Calculated properties

We ran HSE06 on Pt7Co (space group Fm-3m) (remark: doubtful) and found that its heat of formation is -0.25 eV per atom. When YRu3Ni2 (space group P6/mmm) is calculated with PBEsol, the heat of formation is -0.08 eV per atom. We ran r²SCAN on Cu2HgPbSeTe3 (space group Cm) and found that its heat of formation is -0.18 eV per atom. When MoRh3Al2 (space group P4/mmm) is calculated with r²SCAN, the heat of formation is -0.81 eV per atom. We ran PET-OMat-S (machine-learned potential) on MnRu3Ga4 (space group P4/mmm) and found that its heat of formation is -0.23 eV per atom. We ran MS0 on PbZn4Te5 (space group I-4m2) and found that its heat of formation is -0.35 eV per atom. When InGaAlSb3 (space group I4mm) is calculated with r²SCAN, the heat of formation is 0.01 eV per atom. We ran MACE-MPA-0 (machine-learned potential) on Sr4In2N (space group I4_1/amd) and found that its heat of formation is -0.53 eV per atom. We ran optPBE-vdW on Zr4AuIn3 (space group P4/mmm) and found that its heat of formation is -0.36 eV per atom. We ran r²SCAN on HgSnBi2 (space group P4/mmm) and found that its heat of formation is 0.17 eV per atom. When Mg6MnAs2 (space group P-62m) is calculated with PBEsol, the heat of formation is -0.14 eV per atom. We ran PBEsol on Sr2ScPt4Ga3 (space group P-4m2) and found that its heat of formation is -0.89 eV per atom. We ran PBEsol+D3(BJ) on In6GaSb7 (space group R3) (remark: doubtful: it includes the strain energy of another functional's geometry) and found that its heat of formation is 0.01 eV per atom. We ran SevenNet-l3i5 (machine-learned potential) on UAsTe (space group I4/mmm) and found that its heat of formation is -0.70 eV per atom. When Pb6Zn4Se4TeS5 (space group Pm) is calculated with PBEsol, the heat of formation is -0.52 eV per atom. When Fe5Hg (space group Cmmm) is calculated with mBEEF (remark: doubtful: it includes the strain energy of another functional's geometry), the heat of formation is 0.16 eV per atom. We ran HSE06 on LaLuCu2O4 (space group P-3m1) and found that its heat of formation is -2.46 eV per atom. We ran PBEsol on MgCdHg2Te4 (space group I-4m2) and found that its heat of formation is -0.28 eV per atom. We ran r²SCAN on VNi2Pb (space group P2_1/m) and found that its heat of formation is 0.14 eV per atom. We ran r²SCAN on CaSnF6 (space group Fm-3m) and found that its heat of formation is -3.32 eV per atom. When CuRu4Ni3 (space group P2/m) is calculated with MACE-MPA-0 (machine-learned potential), the heat of formation is 0.18 eV per atom. When CrIr2Ni9 (space group P4/mmm) is calculated with HSE06 (remark: doubtful), the heat of formation is -0.02 eV per atom. We ran r²SCAN on Ga4As3N (space group Pm-3m) and found that its heat of formation is 0.28 eV per atom. When AuLi2 (space group Immm) is calculated with r²SCAN, the heat of formation is -0.48 eV per atom. We ran SevenNet-0 (machine-learned potential) on LiOsAs2O6 (space group R3) and found that its heat of formation is -1.19 eV per atom. When TaO (space group P4/nmm) is calculated with PBEsol, the heat of formation is -1.75 eV per atom. When Y2BiO2 (space group I4/mmm) is calculated with PBEsol, the heat of formation is -2.80 eV per atom. When Sr2Pd4ZnSi3 (space group P-4m2) is calculated with HSE06, the heat of formation is -0.77 eV per atom. We ran vdW-DF on Mg3CdO4 (space group R-3m) (remark: doubtful: it includes the strain energy of another functional's geometry) and found that its heat of formation is -2.44 eV per atom. We ran MACE-MPA-0 (machine-learned potential) on Ni3Si (space group Pm-3m) and found that its heat of formation is -0.44 eV per atom. When it is measured, the formation enthalpy is -149 kJ/mol, or -0.386 eV/atom (298 K). We ran PBEsol on Ca2IrZnO6 (space group C2/m) and found that its heat of formation is -1.85 eV per atom. We ran r²SCAN on ScPt6Zn (space group P4/mmm) and found that its heat of formation is -0.76 eV per atom.